Calculated properties

formula & space group & theory & remark & E$_{mix}$ (ref. PtNb$_{2}$S$_{4}$Se$_{2}$ and PtTa$_{2}$S$_{4}$Se$_{2}$, both C2/m) [meV/atom] \\
\hline
PtTaNbS4Se2 & Cm & r2SCAN+rVV10 & doubtful: it includes the strain energy of another functional's geometry & -0.349 \\